- α-cristobalite SiO2(101) with 4.9 single silanols per nm², C atom (in C3H7O2V; bonded to 3 H and C; one of 2 alike) of the adsorbed product of the step O-VO(OiPr)2* + H → O-VO(OiPr)* + iPrOH (earlier: VO(OiPr)3 binds at O-H and loses OiPr as iPrOH), coverage 0.61 per nm²: r2SCAN ΔSCF on r2SCAN+rVV10 geometries (remark: its lab check passed, but had no case like this; the product may have lower forms) C 1s core-level binding energy (CLBE, from the surface's pre-adsorption vacuum level, aligned to one measured peak) 289.95 eV
- amorphous HfO2 with 6.7 OH per nm², C atom (in C4H13HfN2O; bonded to 3 H and N; one of 4 alike) of the adsorbed product of the step O-Hf(NMe2)3* + H2O → O-Hf(NMe2)2(OH)* + HNMe2 (earlier: Hf(NMe2)4 binds at O-H and loses NMe2 as HNMe2), coverage 0.84 per nm²: HSE06 ΔSCF on r2SCAN+rVV10 geometries (remark: its lab check passed, but had no case like this; one small patch, and a learned potential made the glass; the product may have lower forms) C 1s core-level binding energy (CLBE, from the surface's pre-adsorption vacuum level, aligned to one measured peak) 290.05 eV
- Al2O3 (amorphous, 7.2 surface OH per nm²), C atom (bonded to 2 H, N and C; one of 4 alike) of intact adsorbed Zr(NEtMe)4, coverage 0.45 per nm²: HSE06 ΔSCF on r2SCAN+rVV10 geometries (remark: its lab check passed, but had no case like this; one small patch, and a learned potential made the glass; the surface is metastable, as it has a lower form; at best metastable, as a reacted form is lower; a bond of the surface opens) C 1s core-level binding energy (CLBE, from the surface's pre-adsorption vacuum level, aligned to one measured peak) 290.78 eV